DFT results

Crystal, Space group, System, Method, Remark, Result
F on Se's site in free-standing monolayer 1T-HfSe2, -, -, DFT-HSE06, "depends on the cell's size; a lower bound, as the guest's own compounds aren't counted; not checked against measurements", "formation energy when neutral (Hf-rich, with F from F2 gas) -4.22 eV; formation energy when neutral (Se-rich, with F from F2 gas) -1.90 eV"
amorphous ternary oxide containing indium and zinc in a mole ratio of 1 to 5, -, "In atom (bonded to 5 O at 2.06 to 2.54 Å), defect-free, quenched sample 2", HSE06 on r²SCAN geometries, "such values missed their lab check, which had only other elements; a learned potential made the glass", quadrupole coupling C_Q of ¹¹⁵In 121 MHz
3C-SiC, F-43m, "Fe on C's site, charge +1, 1 unpaired electron, Fe relaxed off the site, like an interstitial beside a vacancy, no free-carrier scattering", HSE06 (partly with r²SCAN force constants) + T-matrix and Boltzmann transport, "the same calculation in r2SCAN missed its lab check on dopants that give free carriers; the defect's scattering is probably a little low; leaves out scattering by the defect's spin or reorientation; may not be converged in the phonon mesh; from a small supercell, whose images affect the defect strongly", threshold defect concentration (lowering the lattice thermal conductivity at 300 K by 10%) 1.5e+18 cm⁻³; threshold defect concentration (lowering the lattice thermal conductivity at 300 K by 50%) 3.1e+19 cm⁻³
adsorbed CO on Rh(111) with preadsorbed O at 4.0 atoms/nm², -, 1.01 nm² cell, rev-vdW-DF2, the search may have missed a lower arrangement of the layer, net Bader charge on the adsorbate -0.08 e; work function change on adsorption 0.09 eV; highest harmonic wavenumber of the adsorbate 2013 cm-1